Compound & Symmetry & Functional & Result \\
\hline
LaGeO3Cl & C2/m & r2SCAN shifted to the HSE06 gap & index of refraction at 589 nm approximately perpendicular to the bc-plane 1.88; 589 nm refractive index for polarization 4° off the c-axis 1.90; n$_b$(589 nm) 1.92 \\
CaMn(PO$_4$)$_2$ & P$\bar{3}$ & r2SCAN+U shifted to the HSE06 gap & ordinary-ray index of refraction at a wavelength of 589 nm 2.04; index of refraction along c at a wavelength of 589 nm 2.12 \\
Ba2Mn2Sb2O & P63/mmc & r2SCAN+rVV10 shifted to the HSE06 gap & ordinary-ray index of refraction at a wavelength of 589 nm 4.16; index of refraction along c at a wavelength of 589 nm 3.20 \\
AgUBr$_6$ & C2 & r2SCAN+rVV10 shifted to the HSE06 gap & refractive index n$_a$ at 589 nm 2.37; n$_b$(589 nm) 2.52; refractive index at 589 nm normal to the ab plane 2.60 \\
Rb$_3$Cr(OH)$_6$ & R$\bar{3}$c & r2SCAN+U shifted to the HSE06 gap & ordinary-ray index of refraction at a wavelength of 589 nm 1.61; index of refraction along c at a wavelength of 589 nm 1.65 \\
ordered Mg$_{0.5}$Cd$_{0.5}$Te & Pm & r2SCAN+rVV10 shifted to the HSE06 gap & refractive index n at 589 nm for polarisation normal to (100) 2.69; n$_b$(589 nm) 2.77; index of refraction along c at a wavelength of 589 nm 2.80 \\
SrSn3Te4 & P4/mmm & r2SCAN+rVV10 shifted to the HSE06 gap & ordinary-ray index of refraction at a wavelength of 589 nm 2.95; index of refraction along c at a wavelength of 589 nm 4.19 \\
FeN & Pmmn & r2SCAN shifted to the HSE06 gap & refractive index n$_a$ at 589 nm 5.57; n$_b$(589 nm) 5.44; index of refraction along c at a wavelength of 589 nm 4.39 \\
Pr2HfS5 & Pnma & r2SCAN shifted to the HSE06 gap & refractive index n$_a$ at 589 nm 2.98; n$_b$(589 nm) 3.07; index of refraction along c at a wavelength of 589 nm 2.96 \\
C$_{15}$H$_7$NO$_3$ & P2$_1$ & r2SCAN+rVV10 shifted to the HSE06 gap & 589 nm refractive index for polarization 21° off the c-axis 1.94; n$_b$(589 nm) 2.75; n(589 nm) at 19° from the a axis 4.14 \\
KCo2RhCl8 & R-3 & r2SCAN+U+rVV10 shifted to the HSE06 gap & ordinary-ray index of refraction at a wavelength of 589 nm 2.07; index of refraction along c at a wavelength of 589 nm 2.08 \\
Bi$_2$CuTiO$_6$ & P2$_1$/c & r2SCAN shifted to the HSE06 gap & refractive index approximately perpendicular to (001) at a wavelength of 589 nm 2.52; n$_b$(589 nm) 2.63; n(589 nm) at 8° from the a axis 2.68 \\
HgGeSe & Pmn2$_1$ & r2SCAN+rVV10 shifted to the HSE06 gap & refractive index n$_a$ at 589 nm 4.87; n$_b$(589 nm) 5.33; index of refraction along c at a wavelength of 589 nm 5.31 \\
Rb$_7$Cu$_3$O$_8$ & P1 & r2SCAN shifted to the HSE06 gap & n(589 nm) at 43° from the a axis 1.70; n(589 nm) at 28° from the b axis 2.03; n(589 nm) at 48° from the a axis 2.41 \\
Fe$_3$OF$_5$ & P2$_1$ & r2SCAN+U shifted to the HSE06 gap & 589 nm refractive index for polarization 28° off the c-axis 1.74; n$_b$(589 nm) 1.78; n(589 nm) at 29° from the a axis 2.05 \\
kröhnkite-type Na$_2$Cd(SO$_4$)$_2$·2H$_2$O & - & r2SCAN shifted to the HSE06 gap & 589 nm refractive index for polarization 21° off the c-axis 1.57; n$_b$(589 nm) 1.58; n(589 nm) at 38° from the a axis 1.60 \\
Na$_2$EuMgSb$_2$ & Pmc2$_1$ & r2SCAN+rVV10 shifted to the HSE06 gap & refractive index n$_a$ at 589 nm 2.78; n$_b$(589 nm) 3.02; index of refraction along c at a wavelength of 589 nm 2.88 \\
InTiMoO$_6$ & P4$_2$nm & r2SCAN+U shifted to the HSE06 gap & ordinary-ray index of refraction at a wavelength of 589 nm 2.72; index of refraction along c at a wavelength of 589 nm 2.77 \\
Y(SeO$_3$)F & P$\bar{1}$ & r2SCAN shifted to the HSE06 gap & n(589 nm) at 19° from the a axis 1.63; 589 nm refractive index for polarization 7° off the c-axis 1.75; n(589 nm) at 9° from the b axis 1.81 \\
MgTe$_2$F$_{10}$ & Ibam & r2SCAN+rVV10 shifted to the HSE06 gap & refractive index n$_a$ at 589 nm 1.59; n$_b$(589 nm) 1.63; index of refraction along c at a wavelength of 589 nm 1.64 \\
ZnIn$_2$TeS$_3$ & P1 & r2SCAN+rVV10 shifted to the HSE06 gap & n(589 nm) at 59° from the b axis 2.74; n(589 nm) at 38° from the a axis 2.76; 589 nm refractive index for polarization 28° off the c-axis 2.89 \\
Mn$_2$TiF$_8$ & C2/m & r2SCAN+U shifted to the HSE06 gap & 589 nm refractive index for polarization 29° off the c-axis 1.62; n$_b$(589 nm) 1.66; n(589 nm) at 14° from the a axis 1.67 \\
CaUNbO6 & P-31c & r2SCAN+U shifted to the HSE06 gap & ordinary-ray index of refraction at a wavelength of 589 nm 2.19; index of refraction along c at a wavelength of 589 nm 1.93 \\
TlSrI3 & Cmcm & r2SCAN+rVV10 shifted to the HSE06 gap & refractive index n$_a$ at 589 nm 2.19; n$_b$(589 nm) 2.16; index of refraction along c at a wavelength of 589 nm 2.14 \\